Within r²SCAN, F on O's site next to a vacancy of Si in α-quartz SiO2 (P3221) (charge 0, C1 symmetry, local vibrational mode: the 2nd highest of 2, mainly a stretch of Si-F, in a phonon gap) (remark: its lab check passed, but had no case like this) is found to have a harmonic wavenumber of 960 cm-1 and a harmonic wavenumber (³⁰Si in place of ²⁸Si at a Si 1.57 Å from the defect's F) of 947 cm-1. Within PBEsol, the band of the antisymmetric N-H stretch of weakly hydrogen-bonded NH2 bonded to Hf and Si (one mode per cell) at the reacting site after the step N-H* + Hf(OMe)4 → N-Hf(OMe)3* + MeOH on β-Si3N4(0001) with 6.0 NH2/nm² and 6.0 NH/nm² (simulation cell of 1.5 nm²) (remark: such values missed their lab check in r2SCAN+rVV10; the product may have lower forms) is found to have a harmonic wavenumber of 3503 cm-1. Within PBEsol, the band of the Ge-Cl stretch of Cl bonded to Ge (one mode per cell) at the reacting site before the step H(g) + Cl* → HCl(g) (at a surface Ge atom next to Ge) on Si(001)-(2×1) surface covered with adsorbed chlorine (simulation cell of 2.4 nm²) is found to have a harmonic wavenumber of 396 cm-1. Within PBEsol at r²SCAN's lattice, C on O's site next to interstitial H in bixbyite In2O3 (Ia-3) (charge -1, C1 symmetry, local vibrational mode: the 3rd highest of 4, an asymmetric In-C-In stretch) (remark: its lab check passed, but had no case like this) is found to have a harmonic wavenumber of 670 cm-1. Within HSE06 at r²SCAN's lattice, Si on C's site next to vanadium (V, which isn't a vacancy) on Si's site in 4H-SiC (P63mc) (4H polytype, charge +2, Cs symmetry, local vibrational mode: the 3rd highest of 5, mostly of atoms other than the defect's Si, in a phonon gap) (remark: its lab check passed, but had no case like this) is found to have a harmonic wavenumber of 697 cm-1. Within RPBE at r²SCAN's lattice, Si on Hf's site next to interstitial H in monoclinic HfO2 (P21/c) (charge -1, C1 symmetry, local vibrational mode: the highest of 6, mainly a stretch of Si-H) is found to have a harmonic wavenumber of 2700 cm-1. B on Ga's site next to Zn on Ga's site in wurtzite GaN (P63mc) (charge -1, C1 symmetry, local vibrational mode: the 4th highest of 8, mostly of atoms other than the defect's B, in a phonon gap) was studied in r²SCAN (remark: its lab check passed, but had no case like this), where its harmonic wavenumber equals 517 cm-1 and its harmonic wavenumber (¹⁰B in place of ¹¹B at the defect's B) equals 517 cm-1. Within PBEsol, the band of the bend of OH bonded to two Al and Hf (the lower in wavenumber of 2 such; 2 modes per cell) at the reacting site after the step O-H* + HfCl4 → O-HfCl3* + HCl on hydroxylated (0001) surface of α-Al2O3 at a bridging OH coverage of 15.3 nm⁻² (simulation cell of 1.4 nm²) (remark: such values missed their lab check in r2SCAN+rVV10; the product may have lower forms) is found to have a harmonic wavenumber (intensity-weighted mean) of 827 cm-1.